Computed values

According to r2SCAN meta-GGA, Zr₂PdPtGa₂ (P6̄m2) has a mean Bader basin volume V_Bader of Zr of 14.1 Å³, a mean Bader basin volume V_Bader of Pd of 20.7 Å³, a mean Bader basin volume V_Bader of Pt of 23.4 Å³ and a mean Bader basin volume V_Bader of Ga of 15.3 Å³.